At the DFT-r2SCAN level, FePt₆Sn (P4/mmm) (remark: metallic, and in good metals electrons carry most of the heat) shows a Pugh ratio (K/G) of 3.14, a longitudinal sound velocity of 4.29 km/s, a sound velocity vT (shear mode) of 2.03 km/s, an average acoustic velocity of 2.28 km/s, a Debye characteristic temperature of 273 K and a minimum lattice thermal conductivity of 0.75 W/(m·K).
According to r2SCAN+U, Ni₃Cr₂Sb(PO₄)₆ (R3) (remark: metallic, and in good metals electrons carry most of the heat) has a Pugh ratio (K/G) of 2.75, a longitudinal sound velocity of 7.38 km/s, a sound velocity vT (shear mode) of 3.65 km/s, an average acoustic velocity of 4.10 km/s, a Debye characteristic temperature of 537 K and a minimum lattice thermal conductivity of 1.6 W/(m·K).
At the DFT-r2SCAN level, Y₆As₂PSe₃ (C2/m) (remark: metallic, and in good metals electrons carry most of the heat) shows a Pugh ratio (K/G) of 1.53, a longitudinal sound velocity of 5.30 km/s, a sound velocity vT (shear mode) of 3.14 km/s, an average acoustic velocity of 3.47 km/s, a Debye characteristic temperature of 358 K and a minimum lattice thermal conductivity of 0.77 W/(m·K).
According to DFT-r2SCAN, Ti₃Fe₃Ge₂Si (P6̄2m) (remark: metallic, and in good metals electrons carry most of the heat) has a Pugh ratio (K/G) of 1.64, a longitudinal sound velocity of 6.43 km/s, a sound velocity vT (shear mode) of 3.73 km/s, an average acoustic velocity of 4.14 km/s, a Debye characteristic temperature of 515 K and a minimum lattice thermal conductivity of 1.4 W/(m·K).
At the DFT-r2SCAN level, Mn₂NiGaN (P4/mmm) (remark: metallic, and in good metals electrons carry most of the heat) shows a Pugh ratio (K/G) of 2.26, a longitudinal sound velocity of 5.67 km/s, a sound velocity vT (shear mode) of 2.99 km/s, an average acoustic velocity of 3.34 km/s, a Debye characteristic temperature of 438 K and a minimum lattice thermal conductivity of 1.3 W/(m·K).
At the DFT-r2SCAN level, TiCrCo2 (P4/mmm) (remark: metallic, and in good metals electrons carry most of the heat) shows a Pugh ratio (K/G) of 1.72, a longitudinal sound velocity of 6.66 km/s, a sound velocity vT (shear mode) of 3.81 km/s, an average acoustic velocity of 4.24 km/s, a Debye characteristic temperature of 545 K and a minimum lattice thermal conductivity of 1.5 W/(m·K).
According to DFT-r2SCAN, Ca₂Mg₃Rh (R3̄m) (remark: metallic, and in good metals electrons carry most of the heat) has a Pugh ratio (K/G) of 1.87, a longitudinal sound velocity of 5.14 km/s, a sound velocity vT (shear mode) of 2.87 km/s, an average acoustic velocity of 3.20 km/s, a Debye characteristic temperature of 331 K and a minimum lattice thermal conductivity of 0.73 W/(m·K).
According to DFT-r2SCAN, Sr2Au2In (C2/c) (remark: metallic, and in good metals electrons carry most of the heat) has a Pugh ratio (K/G) of 2.70, a longitudinal sound velocity of 2.93 km/s, a sound velocity vT (shear mode) of 1.46 km/s, an average acoustic velocity of 1.63 km/s, a Debye characteristic temperature of 161 K and a minimum lattice thermal conductivity of 0.36 W/(m·K).